Computed values

crystal, system, theory, remark, position of the 0/-1 charge transition level relative to the valence-band maximum of 4H-SiC [eV]
near-interface C_Si defect in SiO2/4H-SiC(1-100), "site with 1 C and 3 O neighbors in amorphous SiO2, 0.3 Å away from interface 1", r2SCAN, one site in one model; one charge is only metastable; involves a charge that breaks a bond of the interface's own; the same calculation in HSE06 missed its lab check, 3.23